gas-phase reaction InMe2(NiPr2) → InMe2(NHiPr) + propene
functional: CCSD(T)//PBE0-D3(BJ)
remark: not checked against measurements
molar enthalpy of reaction, Δ_rH_m, at 298 K: 66.2 kJ/mol

amorphous InGaZnO4 (cooled at 270 K/ps), O atom (neighbours Zn at 1.88 Å (which has 4 O), Zn at 1.99 Å (5 O), In at 2.09 Å (6 O), In at 2.21 Å (6 O); 2.34 Å from the defect) at interstitial H (charge 0; as H on metal; nearest metals Zn at 1.8 Å, Ga at 2.0 Å, Zn at 2.7 Å, In at 3.1 Å and Ga at 3.1 Å)
functional: LAK on r2SCAN geometries
remark: a learned potential made the glass; the structure isn't a minimum in HSE06; this form is never the stable one in HSE06
¹⁷O isotropic hfcc: -37.1 MHz
principal ¹⁷O HFCC (smallest in magnitude): -18.8 MHz
principal value of A(¹⁷O) with the second-largest magnitude: -19.2 MHz
principal ¹⁷O HFCC (largest in magnitude): -73.3 MHz

osmium in #194, unsupported (10-10) film with a thickness of 3.09 nm, made, 26 atomic layers, both surfaces Os-terminated and cleaved 0.79 Å above the next layer, T = 300 K, transport along [1-210]
functional: PBEsol on rescaled r2SCAN geometries
remark: not checked against measurements; functionals differ widely on its moments
ballistic conductance per unit width at E − EF = -0.2 eV: 43.4 G₀/nm
ballistic conductance per unit width at E − EF = -0.1 eV: 45.1 G₀/nm
ballistic conductance per unit width at E − EF = +0.1 eV: 45.0 G₀/nm
ballistic conductance per unit width at E − EF = +0.2 eV: 45.4 G₀/nm

F atom transfer from adsorbed SiF3 to the Si-terminated CoSi2(111) surface, leaving SiF2*
functional: harmonic transition-state theory on optB88-vdW//rev-vdW-DF2
remark: the same calculation in rev-vdW-DF2 missed its lab check on barriers
log10 of the rate constant of the forward reaction in s⁻¹ at 200 °C: 5.2
log10 of the rate constant of the forward reaction in s⁻¹ at 300 °C: 6.5
log10 of the rate constant of the forward reaction in s⁻¹ at 400 °C: 7.4
log10 of the site-normalized backward rate constant in s⁻¹ at unit coverages, 300 °C: 11.2

beta-Si3N4 in P63/m, B on Si's site next to P on Si's site, charge -1, spin 1/2, about C1 symmetry, nucleus: Si with 4 N at 1.72 to 1.74 Å, 3.15 Å from the atom with the most spin
functional: HSE06
remark: this charge is never the stable one; the isotropic part lacks core polarization
Si-29 contact hyperfine constant: -88.8 MHz
anisotropic ²⁹Si hyperfine constant b (A∥ = a + 2b): -4.88 MHz

short-circuited Mo(110)/Hf0.5Zr0.5O2(001)/Mo(110) capacitor with a polar Pca2_1 film, up-polarized monodomain film of 8 cation planes, chemically ordered, abrupt contacts, mismatch taken up by straining the bcc Mo, cubic fluorite as the zero of P, top contact with a complete La layer replacing the outermost cations and 1/2 O missing per cation replaced
functional: HSE06 band edges on the r2SCAN+rVV10 line-up
remark: this method missed its lab check
n-type Schottky barrier with polarisation pointing away from the interface: 1.99 eV
electron Schottky barrier height with polarization pointing toward the interface: 1.90 eV
p-type SBH (polarization away from the interface): 3.76 eV
Φp (P pointing toward the interface): 3.85 eV

OSG network (SiCOH) of composition Si22C22O33H66 with as many CH3 groups as silicon atoms, reaction Si-CH3 + HCl → Si-Cl + CH4 of one molecule with one Si-CH3 bond, one representative site, d(Si–C) = 1.84 Å, attacked Si bound to 3 O + 1 C, leaving C to 3 H + 1 Si, ∠Si–C–X = 109°, 112°, 112°
functional: r2SCAN on r2SCAN+rVV10 geometries
remark: not checked against measurements; the glass is a bond-switching model
pre-reaction complex (PRC) formation energy from the free gas molecule and the empty glass host: -0.28 eV

freestanding (-101)-oriented monoclinic Hf0.5Zr0.5O2 (P21/c) thin film with a thickness of 8 cation layers, interleaved Hf and Zr planes, top and bottom surfaces each with 1 H2O adsorbed per 35 Å² cell
functional: r2SCAN+rVV10
remark: not checked against measurements
mean interplanar spacing of cation planes 1 and 2 over both film surfaces, indexed from each surface inwards: 1.863 angstrom
mean interplanar spacing of cation planes 2 and 3 over both film surfaces, indexed from each surface inwards: 2.044 angstrom
mean interplanar spacing of cation planes 3 and 4 over both film surfaces, indexed from each surface inwards: 1.986 angstrom
mean interplanar spacing of cation planes 4 and 5 over both film surfaces, indexed from each surface inwards: 1.971 angstrom

SiOCH, modeled as methylated amorphous SiO2 with 2.8 Si-CH3 and 1.4 OH per nm², phenylphosphonic acid adsorbed, lateral cell area 1.45 nm², under 10 Pa of gas
functional: transition-state theory on r2SCAN+rVV10
remark: not checked against measurements; one patch of a glass that a learned potential made; the slab may have a lower form
log10 of the equilibrium site occupancy (fraction of sites) by the intact molecule at 250 °C, neglecting reactions: -2.1

the gas-phase dissociative ionization e⁻ + PO(OH) → P(OH) + O⁺ + 2 e⁻
functional: B2GP-PLYP-D3(BJ)//ωB97X-D3(BJ)
remark: not checked against measurements
thermodynamic energy threshold E_thr at 0 K: 20.65 eV

clean W(110), MoF6 adsorbed on a full inhibitor layer of acetic acid (bound by AcOH → C2H3O2* + ½ H2; 7.4 per nm²), less one molecule per cell,, lateral cell area 1.48 nm², under 10 Pa of gas
functional: transition-state theory on rev-vdW-DF2//r2SCAN+rVV10
remark: not checked against measurements; each molecule is taken to wait as the bound ion; the adsorbed precursor is ionized, so this holds only at about one per cell; with estimated vibrations
log10 of the equilibrium site occupancy (fraction of sites) by the intact molecule at 400 °C, neglecting reactions: -0.6

gaseous GeMe3(CH2Ph), name: (benzyl)trimethylgermane
functional: PBE0-D3(BJ)//ωB97X-D3(BJ)
remark: not checked against measurements
first vertical ionization energy: 8.08 eV
adiabatic IE: 7.62 eV

the gas-phase dissociative ionization e⁻ + CuCl(N2) → Cu(N2) + Cl⁺ + 2 e⁻
functional: ωB97M-V//ωB97X-D3(BJ)
remark: not checked against measurements; a ligand is only loosely held, with no true bond
thermodynamic energy threshold E_thr at 0 K: 17.73 eV

periclase (magnesium oxide), V_O-mediated Cl_O diffusion, path: the lowest for long-range travel, charge +3
functional: r2SCAN
remark: a rival form or path lies close; an unconfirmed saddle; not checked against measurements
migration barrier at a hydrostatic volumetric strain of -1.5%: 2.267 eV
migration barrier at a hydrostatic volumetric strain of +1.5%: 2.114 eV
Em at -2% biaxial (001) in-plane strain, most favourable orientation: 2.256 eV
Em at +2% biaxial (001) in-plane strain, most favourable orientation: 1.983 eV
lowest migration barrier over all orientations with uniaxial stress along [110] giving -1% strain: 2.147 eV
lowest migration barrier over all orientations with uniaxial stress along [110] giving +1% strain: 2.050 eV

Sn-doped Σ3(110) twist grain boundary in bcc molybdenum, solute coverage of one atom per 0.84 nm²
functional: PBEsol
remark: only its sign in r2SCAN was checked against measurements
change in ideal work of separation per segregant atom, Rice-Wang thermodynamic model, segregant at its most favourable site on either fracture surface (negative if embrittling): -2.21 eV

clean (100)-oriented TiN surface, RuO4 adsorbed on a full inhibitor layer of ethanol (bound by EtOH → C2H5O* + ½ H2; 6.7 per nm²), cell footprint 1.78 nm²
functional: r2SCAN+rVV10
remark: not checked against measurements; its electronic state is in doubt; the adsorbed precursor is ionized, so this holds only at about one per cell
molecular adsorption energy (negative if bound): -1.09 eV

copper in #225, cleavage along a (111) plane doped with Ti at Cu sites, 4.52 Ti atoms/nm² (1 per 4 primitive surface cells), charge-neutral supercell, cleaved between atomic layers 2.06 Å apart
functional: PBEsol on rescaled r2SCAN geometries
remark: the same calculation in r2SCAN missed its lab check; may be of another magnetic state
relaxed ΔW_sep per Ti atom (bulk-to-surface E_seg, negative if embrittling): -0.08 eV
relative change in relaxed cleavage energy compared with the pristine crystal: -1.8 %

surface reaction CHCHCHCHCO_ads → CCHCHCHCO_ads + H_ads on single-crystal Rh(111)
functional: optB88-vdW//rev-vdW-DF2
remark: not checked against measurements
ΔrE for separately adsorbed species: 0.09 eV

the gas-phase reaction Zr(CH3O)(MeCp)2(CH3) → Zr(HCHO)(MeCp)2 + CH4
functional: RPBE//PBE0-D3(BJ)
remark: not checked against measurements
298 K enthalpy of reaction: 44.6 kJ/mol

Al substituting for Sc at the coincidence interface of Al3Sc(111) with Ta-terminated WC-type TaN(0001), one antisite atom per 0.87 nm², matched at 1:4 surface cells, rotated by 0°, TaN strained by -1.6% and -1.6%
functional: PBEsol
remark: the same calculation in r2SCAN missed its lab check; an idealized interface, with no sites tried inside the TaN; the conductor would break within itself first
Rice–Wang ΔW_sep per antisite atom, antisite on the TaN fracture surface (negative = embrittling): 0.78 eV

carbon in #227, primary C recoil, PKA bonded to 4 C, 184-atom supercell, T = 0 K, recoil about 3° off [110] and 37° from the direction to a bonded neighbor, impact parameter 0.1 Å with the C atom 2.5 Å ahead, single trajectory at a PKA energy of 61.6 eV
functional: r2SCAN molecular dynamics
time of maximum E_pot: 25.7 fs
distance of the primary knock-on atom (PKA) from its initial position when the potential energy is highest: 3.61 angstrom
d_min(C–C) reached in the cell: 0.95 angstrom

polar orthorhombic Hf0.5Zr0.5O2 (space group 29) with cation-site Y at 6.25% and compensating O vacancies on 1.56% of the O sublattice, (001) layer under equibiaxial strain of -3%, one Hf15Zr15Y2O63 special quasi-random cell, domain-wall-free switching with interchange of spacer and polar sublayers
functional: r2SCAN+rVV10
remark: not checked against measurements
activation barrier for ferroelectric switching: 55.0 meV per formula unit
reaction energy of polarization switching, E_final − E_initial, without dopant rearrangement: 26.1 meV per formula unit
½ΔP on switching, c-axis component: 57.8 μC cm⁻²

slab model of the orthorhombic Pca21 ZrO2 (100) surface (free-standing, 4 cation layers), polar c direction, relaxed lateral lattice parameters, as-cut area basis, both faces bare
functional: one-shot HSE06 on r2SCAN+rVV10 orbitals and geometries
remark: not checked against measurements; the k-mesh can miss a band edge
electron affinity from the bulk band edge for the surface with the higher vacuum level: 3.41 eV
electron affinity (EA) based on the bulk conduction band edge, on the side where the vacuum level is lower: 3.03 eV

surface reaction CH3C(O)NCH2_ads → CH3C(O)NCH_ads + H_ads on single-crystal Ru(10-15)
functional: rev-vdW-DF2
remark: not checked against measurements
ΔrE for separately adsorbed species: -0.01 eV

c-silicon, Cd_Si, charge -1, spin 1/2, about Cs symmetry, nucleus: Si with 4 Si at 2.35 to 2.36 Å, 3.72 Å from the atom with the most spin
functional: HSE06
remark: sensitive to the k-mesh
N↑ − N↓ in the atom's Voronoi cell: 0.031 electrons
integrated s spin density inside the atomic PAW sphere: 0.002 electrons
p-projected spin magnetization within the atom's PAW sphere: 0.013 electrons
integrated d spin density inside the atomic PAW sphere: 0.001 electrons

overlayer of NH2 on Si-terminated MnP-type RhSi(011) (axes b < a < c), 1.58 nm² of surface per periodic cell
functional: rev-vdW-DF2
remark: the surface itself rearranges
φ (coverage 7.6 nm⁻²): 3.40 eV
adsorbate Bader charge, averaged over the adlayer, at 7.6 adsorbates/nm²: -0.71 e
φ (coverage 10.1 nm⁻²): 3.25 eV
adsorbate Bader charge, averaged over the adlayer, at 10.1 adsorbates/nm²: -0.67 e
φ (coverage 12.6 nm⁻²): 2.70 eV
adsorbate Bader charge, averaged over the adlayer, at 12.6 adsorbates/nm²: -0.66 e

amorphous Si2N2O slab bearing NH2 (1.7 nm⁻²), OH (3.4 nm⁻²) and NH (3.4 nm⁻²), reaction O-H* + Ge2H6 → O-GeH2(GeH3)* + H2, cell footprint 1.18 nm²
functional: r2SCAN+rVV10
remark: one patch of a glass that a learned potential made; the slab has a lower form
transition-state Bader charge of the reacting O atom: -1.57 e
transition-state Bader charge of the reacting Ge atom: 1.12 e

gas-phase dissociative ionization e⁻ + ZnCl(OPh) → Zn(OPh) + Cl⁺ + 2 e⁻
functional: PBE0-D3(BJ)//ωB97X-D3(BJ)
remark: not checked against measurements
thermodynamic energy threshold E_thr at 0 K: 17.35 eV

the reaction NH2* → NH* + H* on Ir(111) precovered with 5.8 NH per nm², 1.03 nm² cell
functional: optB88-vdW//rev-vdW-DF2
remark: not checked against measurements
ΔrE for separately adsorbed species: 0.03 eV

adsorbate-free Ru(0001) against model SiOCH (methylated a-SiO2, 2.8 Si-bound CH3 and 1.4 OH per square nanometre), initial uptake of dicarbonyl(cyclopentadienyl)(ethyl)ruthenium after the inhibitor (dimethylamino)trimethylsilane (100 Pa; a layer with a one-molecule gap in each cell wherever it stays, which leaves SiOCH with none), under 10 Pa of precursor
functional: transition-state theory on r2SCAN+rVV10 (no better than guessing on published processes)
remark: this method missed its lab check on sticking probabilities; first steps on ideal surfaces, not a film's selectivity; one patch of a glass that a learned potential made; the slab may have a lower form; this approach missed its lab check on selectivity; uptake on Ru(0001) may be too high
orders of magnitude by which uptake on Ru(0001) is faster than on SiOCH at 150 °C: 15.0
orders of magnitude by which uptake on Ru(0001) is faster than on SiOCH at 250 °C: 12.3
orders of magnitude by which uptake on Ru(0001) is faster than on SiOCH at 350 °C: 10.4

cyclo[C(CH2CH3)(SiI3)CHCHCHCH] adsorbed on Ni-terminated δ-Ni2Si(100) (axes b < a < c)
functional: rev-vdW-DF2
shortest C–Ni bond length between adsorbate and surface: 2.08 angstrom
longest carbon-carbon bond length in the adsorbate: 1.53 angstrom
C–Si bond distance in the adsorbate: 1.99 angstrom
longest Si-I bond length in the adsorbate: 2.48 angstrom

PZT 50/50 in #160, Na_i
functional: r2SCAN with HSE06 band edges + a polaron self-interaction correction
remark: a lower state may be missing
ZPL energy for hole capture by the 0 charge state: 3.29 eV
Franck–Condon shift for hole capture at charge 0: 0.73 eV
avg. phonon energy (h⁺ capture at q = 0): 79 meV
classical barrier for nonradiative hole capture in charge state 0: 2.23 eV
PL FWHM (300 K, hole capture, initial charge 0): 0.59 eV